formula	space group	theory	result
V2P5O16	P2/c	r2SCAN+U	Bader partial charge averaged over V sites 2.24 e; Bader partial charge averaged over P sites 3.90 e; Bader partial charge averaged over O sites -1.50 e
intermetallic Fe5NiRh6	Cmmm	r2SCAN	Bader partial charge averaged over Fe sites 0.70 e; Bader partial charge averaged over Ni sites 0.16 e; Bader partial charge averaged over Rh sites -0.61 e
intermetallic Cr3MnRh12	P4/mmm	r2SCAN	Bader partial charge averaged over Cr sites 1.04 e; Bader partial charge averaged over Mn sites 0.93 e; Bader partial charge averaged over Rh sites -0.34 e
VPt7	I4/mmm	r2SCAN	Bader partial charge averaged over V sites 1.44 e; Bader partial charge averaged over Pt sites -0.21 e
intermetallic ZrCuIn	P63mc	r2SCAN	Bader partial charge averaged over Zr sites 1.43 e; Bader partial charge averaged over Cu sites -0.82 e; Bader partial charge averaged over In sites -0.61 e
barium bismuth tin telluride Ba2BiSnTe5	Cmc21	r2SCAN+rVV10	Bader partial charge averaged over Ba sites 1.42 e; Bader partial charge averaged over Bi sites 0.81 e; Bader partial charge averaged over Sn sites 0.67 e; Bader partial charge averaged over Te sites -0.86 e
lanthanum tungsten silicide La2W3Si4	P21/c	r2SCAN	Bader partial charge averaged over La sites 1.28 e; Bader partial charge averaged over W sites 0.18 e; Bader partial charge averaged over Si sites -0.77 e
thallium protactinium uranium telluride Tl3PaU2Te6	C2/m	r2SCAN+rVV10	Bader partial charge averaged over Tl sites 0.49 e; Bader partial charge averaged over Pa sites 1.75 e; Bader partial charge averaged over U sites 1.60 e; Bader partial charge averaged over Te sites -1.07 e
cobalt indium tin oxide CoIn2SnO6	R3	r2SCAN+U	Bader partial charge averaged over Co sites 1.42 e; Bader partial charge averaged over In sites 1.96 e; Bader partial charge averaged over Sn sites 2.52 e; Bader partial charge averaged over O sites -1.31 e
MgCo5Ga4	P4/mmm	r2SCAN	Bader partial charge averaged over Mg sites 1.57 e; Bader partial charge averaged over Co sites -0.53 e; Bader partial charge averaged over Ga sites 0.27 e
Au3Zn2Al2	C2/m	r2SCAN	Bader partial charge averaged over Au sites -1.58 e; Bader partial charge averaged over Zn sites 0.47 e; Bader partial charge averaged over Al sites 1.90 e
intermetallic Hf2IrPt5	Pbam	r2SCAN	Bader partial charge averaged over Hf sites 1.98 e; Bader partial charge averaged over Ir sites -0.62 e; Bader partial charge averaged over Pt sites -0.67 e
C15 TiFe2	-	r2SCAN	Bader partial charge averaged over Ti sites 1.28 e; Bader partial charge averaged over Fe sites -0.64 e
francium americium oxide Fr4AmO5	C2	r2SCAN	Bader partial charge averaged over Fr sites 0.84 e; Bader partial charge averaged over Am sites 2.38 e; Bader partial charge averaged over O sites -1.15 e
Zr9W4Ni	P63/mmc	r2SCAN	Bader partial charge averaged over Zr sites 0.89 e; Bader partial charge averaged over W sites -1.47 e; Bader partial charge averaged over Ni sites -2.19 e
intermetallic Mn3Rh4Ga	I4/mmm	r2SCAN	Bader partial charge averaged over Mn sites 0.84 e; Bader partial charge averaged over Rh sites -0.77 e; Bader partial charge averaged over Ga sites 0.54 e
intermetallic Pd2ZnIn	P4/mmm	r2SCAN	Bader partial charge averaged over Pd sites -0.56 e; Bader partial charge averaged over Zn sites 0.44 e; Bader partial charge averaged over In sites 0.67 e
CuCdBr4	P21/c	r2SCAN+U+rVV10	Bader partial charge averaged over Cu sites 0.82 e; Bader partial charge averaged over Cd sites 1.07 e; Bader partial charge averaged over Br sites -0.47 e
ZrTe2At2	P-1	r2SCAN+rVV10	Bader partial charge averaged over Zr sites 1.73 e; Bader partial charge averaged over Te sites -0.38 e; Bader partial charge averaged over At sites -0.49 e
sodium yttrium uranium selenide Na3Y2USe6	C2/m	r2SCAN+rVV10	Bader partial charge averaged over Na sites 0.86 e; Bader partial charge averaged over Y sites 1.96 e; Bader partial charge averaged over U sites 1.84 e; Bader partial charge averaged over Se sites -1.39 e
cesium lanthanum sulfide CsLaS2	R-3m	r2SCAN+rVV10	Bader partial charge averaged over Cs sites 0.79 e; Bader partial charge averaged over La sites 1.93 e; Bader partial charge averaged over S sites -1.36 e
LiEuAsS3	P21/c	r2SCAN	Bader partial charge averaged over Li sites 0.90 e; Bader partial charge averaged over Eu sites 1.54 e; Bader partial charge averaged over As sites 0.76 e; Bader partial charge averaged over S sites -1.07 e
yttrium manganese indium selenide YMnInSe3	P21/m	r2SCAN+rVV10	Bader partial charge averaged over Y sites 1.94 e; Bader partial charge averaged over Mn sites 1.02 e; Bader partial charge averaged over In sites 0.65 e; Bader partial charge averaged over Se sites -1.20 e
cesium rubidium palladium fluoride CsRbPdF4	Pmmm	r2SCAN	Bader partial charge averaged over Cs sites 0.92 e; Bader partial charge averaged over Rb sites 0.91 e; Bader partial charge averaged over Pd sites 1.02 e; Bader partial charge averaged over F sites -0.71 e
Zn2InGaO5	P63/mmc	r2SCAN	Bader partial charge averaged over Zn sites 1.31 e; Bader partial charge averaged over In sites 1.95 e; Bader partial charge averaged over Ga sites 1.97 e; Bader partial charge averaged over O sites -1.31 e
C10H12N2O3S	P-1	r2SCAN+rVV10	Bader partial charge averaged over C sites 0.19 e; Bader partial charge averaged over H sites 0.12 e; Bader partial charge averaged over O sites -0.78 e; Bader partial charge averaged over N sites -0.59 e; Bader partial charge averaged over S sites 0.21 e
IrPt3	R-3m	r2SCAN	Bader partial charge averaged over Ir sites 0.11 e; Bader partial charge averaged over Pt sites -0.04 e
nickel iridium germanide Ni8Ir2Ge	C2/m	r2SCAN	Bader partial charge averaged over Ni sites 0.08 e; Bader partial charge averaged over Ir sites -0.39 e; Bader partial charge averaged over Ge sites 0.17 e
Tl3MoCl7	Cm	r2SCAN+U+rVV10	Bader partial charge averaged over Tl sites 0.77 e; Bader partial charge averaged over Mo sites 1.99 e; Bader partial charge averaged over Cl sites -0.61 e
BaZn2(SeO3)2Cl2	R-3m	r2SCAN	Bader partial charge averaged over Ba sites 1.73 e; Bader partial charge averaged over Zn sites 1.31 e; Bader partial charge averaged over Se sites 2.05 e; Bader partial charge averaged over Cl sites -0.69 e; Bader partial charge averaged over O sites -1.18 e
Ba3MgPtO6	R-3c	r2SCAN	Bader partial charge averaged over Ba sites 1.54 e; Bader partial charge averaged over Mg sites 1.74 e; Bader partial charge averaged over Pt sites 1.42 e; Bader partial charge averaged over O sites -1.30 e
silver iron fluoride Ag3FeF7	Cm	r2SCAN+U	Bader partial charge averaged over Ag sites 0.97 e; Bader partial charge averaged over Fe sites 2.13 e; Bader partial charge averaged over F sites -0.72 e